* reaction Si3H8* → SiH3SiH2* + SiH3* on Co/Si-terminated CoSi(100) precovered with 4.3 PF3 per nm², slab area 1.17 × 10⁻¹⁴ cm² per cell: optB88-vdW//rev-vdW-DF2 (remark: the same calculation in rev-vdW-DF2 missed its lab check on clean surfaces' barriers; only an estimate, as no saddle converged) reaction barrier measured from the adsorbed reactant 1.44 eV, reverse barrier referenced to the products adsorbed separately 1.76 eV, apparent activation energy relative to the gas-phase reactant 0.19 eV, E_TS(covered) − E_TS(clean), both relative to the gas phase 2.97 eV
* heavily manganese-doped GaN (P63mc, 2.78% of the gallium replaced, 1.2×10²¹ dopant atoms/cm³), ordered doping, neutral 3m-symmetry centers, lattice parameters constrained to undoped r2SCAN values, excluding spin-orbit coupling: r²SCAN (remark: not checked against measurements) calculated ⟨E⟩ − E_v of the majority-spin impurity band in the bandgap 1.04 eV, calculated energy of the in-gap impurity band bottom in the majority-spin channel with respect to the valence band edge 0.84 eV, calculated upper edge of the majority-spin impurity band in the gap, measured from the valence band maximum 1.29 eV, occupation of the spin-up (majority) impurity band in the bandgap 67 %, Mn contribution to the majority-spin impurity band in the band gap 54 %, contribution of the atoms neighboring Mn to the majority-spin in-gap impurity band 28 %
* a bilayer of WSSe (S-W-Se from the bottom) on WSSe (Se-W-S from the bottom) in AbA BcB stacking, at -2% biaxial strain, sites lettered from the bottom, anions in capitals: r2SCAN+rVV10 (remark: not checked against measurements) vertical distance between the nearest atomic planes of adjacent layers 3.121 Å, change in electrostatic potential from the bottom vacuum to the top vacuum -58.1 mV, interlayer shear mode of rigid layers 15.3 cm^-1, wavenumber of the rigid-layer breathing mode 26.8 cm^-1, energy difference between the two topmost valence bands at K 62 meV, change in average atomic-site electrostatic potential from the bottom layer to the top layer -57.1 mV
* the reaction Ru(chd)(CO)3* + O* → Ru(CO)3* + cyclo[CH(O)CH2CH2CHCHCH]* on Ru(0001), chd: 1,3-cyclohexadiene: harmonic transition-state theory on r2SCAN+rVV10//rev-vdW-DF2 (remark: the same calculation in rev-vdW-DF2 missed its lab check on barriers; a ligand is bound by another atom than usual; only an estimate, as no saddle converged) log10 k_b (s⁻¹ per site, unit coverages) at 300 °C -7.7
* 4H-SiC [No. 186], molybdenum atom occupying a silicon lattice site, 4H polytype, charge +1, spin 1/2, on the quasi-cubic site of Si, about Cs symmetry, nucleus: Si with 4 C at 1.87 to 1.90 Å, 3.08 Å from the atom with the most spin, mean of 2 alike: DD-PBE0 on HSE06 geometries local spin population from Voronoi analysis 0.015 electrons
* hydroxylated m-ZrO2(001) (7.5 μ-OH per nm²), band of the bend of OH bonded to two Zr (the 3rd highest in wavenumber of 3 such; 3 modes per cell) at the reacting site before the step O-H* + MoO2Cl2 → O-MoO2Cl* + HCl, computational cell 1.1 nm² in area: r2SCAN+rVV10 (remark: such values missed their lab check in r2SCAN+rVV10; less sure, as it couples to atoms that were held) intensity-weighted mean harmonic frequency 581 cm^-1
* amorphous In-Ga oxide (In:Ga = 1:5), Ga atom (bonded to 5 O; 2.82 Å from the defect) at interstitial H (charge -1; as a hydroxyl; nearest metals Ga at 2.2 Å, In at 2.6 Å, Ga at 2.8 Å, Ga at 2.8 Å and Ga at 3.1 Å): HSE06 on r2SCAN geometries (remark: such values missed their lab check; a learned potential made the glass; metals trap two of the electrons, and in HSE06 such forms are almost never as stable as charge +1; includes a lasting rearrangement of the glass) ⁷¹Ga quadrupole coupling C_Q (eQV_zz/h) 31.5 MHz
* amorphous InGaZnO_x (In/Ga/Zn molar ratio 10/1/1), O atom (bonded to 3 In and 1 Zn; 3.61 Å from the defect) at interstitial H (charge +1; as a hydroxyl; nearest metals In at 2.6 Å, In at 2.6 Å, Zn at 2.7 Å, In at 2.8 Å and In at 3.3 Å): r²SCAN (remark: such values missed their lab check; a learned potential made the glass) nuclear quadrupole coupling constant C_Q of ¹⁷O 4.01 MHz, asymmetry parameter of the nuclear quadrupole interaction 0.86
* α-cristobalite SiO2(101) with 4.9 single silanols per nm², C atom (bonded to 3 H and C; 2.6 Å above the adsorbate-free surface's top heavy atom) of intact adsorbed AlEt2Cl, coverage 0.61 per nm²: r2SCAN+rVV10 bond distance R(C–H) 1.09 Å, bond length d(C-C) 1.54 Å
* adsorbate-free W(110), O atom (in C11H10Co2O5; bonded to C, and to W of the surface; one of 2 alike) of the adsorbed product of the step CCTBA → CO* + C11H10Co2O5* (CCTBA dissociates at its Co-C bond), adsorbed at an areal density of 0.88/nm²: RPBE ΔSCF on r2SCAN+rVV10 geometries (remark: not checked against measurements; the product may have lower forms) ΔE_B(O 1s) + Φ(adsorbate-free surface), relative to gaseous Co2(CO)6(HC≡CtBu), O bonded to C -3.81 eV
* diamond cubic Si, pair made of a substitutional sulfur atom and a substitutional tellurium atom, Q = +1, S = 1/2, point group ~Cs: HSE (remark: probably depends on the cell's size; sensitive to the k-mesh) combined contribution of all sulfur atoms to the net spin magnetisation 0.03 electrons, combined contribution of all silicon atoms to the net spin magnetisation 0.96 electrons, combined contribution of all tellurium atoms to the net spin magnetisation 0.01 electrons
* partially F-terminated AlN(0001) (three F to every four top Al atoms), surface Al atom (bonded to 3 N, and to N of the adsorbate; 1.7 Å below the adsorbate-free surface's top heavy atom) beside intact adsorbed pyridine, adsorbed at an areal density of 1.00/nm²: r2SCAN+rVV10 (remark: the slab has an unscreened polarization field; a bond of the surface opens) minimum bond distance r_min(Al–N) 1.87 Å, maximum bond distance r_max(Al–N) 1.90 Å, interatomic distance of the Al-N bond (substrate to adsorbate) 1.96 Å
* amorphous In-Ga oxide (In:Ga = 3:1), O atom (bonded to 2 In and 1 Ga; 3.48 Å from the defect) at an O vacancy holding one H (charge +1; as H on metal; the missing O was bonded to 4 In; nearest metals In at 2.0 Å, In at 2.2 Å, In at 2.4 Å, In at 2.6 Å and In at 3.3 Å): r²SCAN (remark: not checked against measurements; a learned potential made the glass; without the cell's charged background, about 0.2 eV higher per unit of positive charge; with the core hole its sign may differ) initial-state O 1s core-level binding energy shift relative to the O average in the defect-free film -0.11 eV, O 1s binding energy shift in the initial-state approximation, relative to the same atom without the defect 0.09 eV
* Al8Mo3 [No. 12], pair made of interstitial nitrogen and a molybdenum monovacancy, Mo vacancy at Wyckoff 2a, monoclinic cell with β = 101°: PBEsol + defect scattering theory (remark: not checked against measurements; only the initial slope, as a whole at.% may add far less; may not be converged with the cell's size) Δρ_0,avg/c in the dilute limit 2400 μΩ cm per at.%
* alpha-Al2O3 [R-3c], C on O's site, net spin 0 μB at charge +2 and 1 μB at charge +1: r2SCAN + one-dimensional multiphonon theory with HSE06 coupling (remark: it has rearranged away from the named sites; a lower electronic state was found; one charge is never the lowest (negative U); from an extrapolated curve; other routes probably dominate; such values missed their lab check badly, and real capture can be far faster) electron-capture cross section of the +2 charge state at 300 K, direct multiphonon process 5.1e-17 cm²
* LaCl3(10-10), reaction La(OCH3)2* + Cl* → La vacancy + LaCl(OCH3)2(g) at a top La atom (originally bonded to 8 Cl), periodic surface cell, 1.96 nm² in area: r2SCAN+rVV10 (remark: not checked against measurements) energy to desorb the etch product 5.01 eV
* baddeleyite-type HfO2, pair made of a titanium atom occupying a hafnium lattice site and a zirconium atom occupying a hafnium lattice site, charge -1, spin 1/2, about C1 symmetry, nucleus: Hf with 7 O at 2.07 to 2.26 Å, 3.41 Å from the atom with the most spin: HSE local spin population from Voronoi analysis 0.002 electrons, integrated d spin density inside the atomic PAW sphere 0.002 electrons
* β-Si3N4(0001) surface with 6.0 NH2 and 6.0 NH groups per nm², etch step (*N)2SiF2 + HF(g) + NH3(g) → (*N)SiF3 + *NH + NH3(g) (HF breaking the Si-N back bond, with NH3 as the proton's relay; once the site has reacted with 1 HF; the site also has a dative bond to *NH2), periodic surface cell, 1.50 nm² in area: rev-vdW-DF2//r2SCAN+rVV10 (remark: not checked against measurements; a better way to the gas may need less) product desorption energy 0.35 eV
* amorphous Ga-Zn mixed oxide with a molar Ga-to-Zn ratio of 1:2, Zn atom (bonded to 4 O; 2.10 Å from the defect) at an O vacancy holding one H (charge +1; as H on metal; the missing O was bonded to 1 Ga and 2 Zn; nearest metals Ga at 1.7 Å, Zn at 2.0 Å, Zn at 2.1 Å, Ga at 3.0 Å and Zn at 3.4 Å): HSE06 on r2SCAN geometries (remark: such values missed their lab check; a learned potential made the glass) QCC C_Q for Zn-67 29.5 MHz
* rutile GeO2, iridium atom occupying a germanium lattice site, charge +1, spin 1, about D2h symmetry, nucleus: O with 2 Ge at 1.91 Å and 1 Ir at 1.92 Å, 1.92 Å from the atom with the most spin, mean of 2 alike: HSE isotropic hyperfine interaction with the oxygen-17 nucleus -3.35 MHz, anisotropic ¹⁷O hyperfine coupling constant b (A∥ = a + 2b) -7.80 MHz, C_Q(¹⁷O) 7.02 MHz, nuclear quadrupole coupling asymmetry η 0.45, local spin population from Voronoi analysis 0.123 electrons, integrated s spin density inside the atomic PAW sphere 0.001 electrons
* reaction Ni(acac)* + H* → Ni* + Hacac* on Al-terminated Ni2Al3(10-11), Hacac: acetylacetone (enol), acac: acetylacetonate: RPBE//rev-vdW-DF2 (remark: the barrier may be far too high, as the path may not begin at the reactant's lowest pose; only an estimate, as no saddle converged) reaction barrier referenced to the separately adsorbed reactants 2.09 eV
* HfZrO4 [No. 7], pair made of a silicon atom occupying a hafnium lattice site and a tantalum atom occupying a hafnium lattice site, polar orthorhombic phase, Hf and Zr in alternate (001) planes, charge 0, spin 1/2, about C1 symmetry, nucleus: Ta with 7 O at 1.95 to 2.39 Å, part of the defect and with the most spin: DD-PBE0 on HSE06 geometries (remark: this charge is never the stable one) local spin population from Voronoi analysis 0.662 electrons
* gaseous WCl5(NiPr2), name: pentachloro(diisopropylamido)tungsten: G0W0@ωB97X-D3(BJ)//ωB97X-D3(BJ) (remark: not checked against measurements) BE of occupied level 7 (levels counted from the highest, degeneracies grouped) 12.6 eV, BE of occupied level 8 (levels counted from the highest, degeneracies grouped) 12.6 eV, BE of occupied level 9 (levels counted from the highest, degeneracies grouped) 12.9 eV, BE of occupied level 10 (levels counted from the highest, degeneracies grouped) 13.3 eV, BE of occupied level 11 (levels counted from the highest, degeneracies grouped) 13.3 eV, BE of occupied level 12 (levels counted from the highest, degeneracies grouped) 13.8 eV
* SiO2 on the basal planes of 4H-SiC, Si atom (bonded to 1 O at 1.66 Å and 2 C at 1.88 Å; 1.8 Å from the defect's centre; 0.9 Å into the 4H-SiC from the interface at the Si face (0001) of 4H-SiC) at a C vacancy (charge 0; 1.3 Å into the 4H-SiC from the interface at the Si face (0001) of 4H-SiC) in a stack: HSE06 ΔSCF (remark: atoms' shifts narrowly missed their lab check; one small model of the interface; atoms move off their sites; the frozen core made Si's shifts 12% too large in test molecules) ΔE_B(Si 2p) relative to the mean E_B inside the 4H-SiC without the defect 0.41 eV
* initially bare amorphous InGaZnO4, then with 6.0 HCl per nm² added, recoil ejection of GaCl from the surface, kick along the outward normal to the group GaCl as a whole with ligands that it shared with its neighbours, which has 4 Ga-O and 1 Cl-Zn bonds to the surface and whose Ga lies 3.52 Å below the highest atom, 1.16 nm² cell at 0 K, one trajectory after a recoil of 14.28 eV: r2SCAN molecular dynamics (remark: may be off, as the trajectory didn't conserve energy well; a learned potential made the glass) potential energy change at 10.3 fs 1.27 eV, potential energy change at 20.8 fs 3.03 eV, potential energy change at 32.8 fs 4.44 eV, potential energy change at 47.8 fs 5.79 eV, potential energy change at 64.3 fs 6.92 eV, potential energy change at 83.8 fs 7.98 eV
* regular Si-Si bond with added 2 F near the interface of SiO2 on relaxed Si0.5Ge0.5(001), at a depth of 0.7 Å in the Si0.5Ge0.5 from interface 2: HSE (remark: one site in one model; not checked against measurements) binding energy (positive if bound) relative to 2 separate atoms of interstitial F 8.8 Å into the Si0.5Ge0.5 (Fermi level at the VBM of Si0.5Ge0.5) 2.86 eV, binding energy (positive if bound) relative to 2 separate atoms of interstitial F 8.8 Å into the Si0.5Ge0.5 (Fermi level at mid-gap of Si0.5Ge0.5) 3.79 eV, binding energy (positive if bound) relative to 2 separate atoms of interstitial F 8.8 Å into the Si0.5Ge0.5 (Fermi level at the CBM of Si0.5Ge0.5) 2.94 eV
* Ga3AlP4 [No. 215], tin atom occupying a gallium lattice site, atomically ordered alloy: r2SCAN with HSE06 band edges (remark: a further charge may be stable; this method missed its lab check) maximum stable charge state, q_max 1 e, q_min (lowest stable charge state) 0.00 e
* extra Sc atom in organosilicate low-k glass (SiCOH) with one methyl group bonded to each Si, in charge state +1, E_F = (E_VBM + E_CBM)/2, averaged over the most favourable site per cell: PBEsol on r2SCAN geometries (remark: not checked against measurements; the glass is a bond-switching model) insertion energy relative to bulk Sc -0.20 eV, solution energy relative to an isolated Sc atom -4.73 eV
* amorphous InGaZnO_x (In/Ga/Zn molar ratio 1/2/1), O atom (bonded to 3 Ga; 2.77 Å from the defect) at an O vacancy (charge 0; the missing O was bonded to 2 Ga and 1 Zn; nearest metals Ga at 1.6 Å, Ga at 1.9 Å, Zn at 2.6 Å, Ga at 3.0 Å and Ga at 3.1 Å): LAK on r2SCAN geometries (remark: such values missed their lab check; a learned potential made the glass) nuclear quadrupole coupling constant C_Q of ¹⁷O 5.77 MHz
* adsorbate-free Mo(110), C atom (bonded to 3 H and F) of intact adsorbed CH3F, adsorbed at an areal density of 0.89/nm²: PBEsol ΔSCF on r2SCAN+rVV10 geometries (remark: its lab check passed, but had no case like this) C 1s core-level binding energy relative to E_F (calibrated against one experimental peak) 286.81 eV
* CuAu-I ordered InGaAs2, pair made of a silicon atom occupying an indium lattice site and an indium monovacancy, In and Ga in alternate (001) planes (the real alloy is mostly random), charge -2, Cs symmetry, local vibrational mode: the 3rd highest of 3: PBEsol at r2SCAN's lattice harmonic mode frequency ω (64-site supercell, Brillouin zone sampled at one point) 328 cm^-1
* the second intermediate in the aqueous cleavage of the Si-N bond of Si(NH2)(OH)2-N(SiH3)2 (a cluster model of silicon nitride) by HF with H3PO4, 3 further explicit waters, etchant at 1 mol/L, its parts already together, associative path; at this point: adduct: B3LYP-D4/C-PCM distance between the central Si and the leaving N 1.975 Å, silicon–fluorine distance in the new bond 1.637 Å, ∠(new bond, bond to LG) 87 degrees